Simulation summary

Crystal; Symmetry; System; Method; Remark; ¹¹B isotropic HFCC [MHz]; ¹¹B anisotropic hyperfine constant b (A∥ = a + 2b) [MHz]
BN; F-43m; Cr on B's site, charge +1, spin 1, about Td symmetry, nucleus: B with 4 N at 1.56 to 1.57 Å, 3.62 Å from the atom with the most spin, mean of 6 alike; HSE06; in a test radical the isotropic part was over 25% off the all-electron value; 0.18; 0.58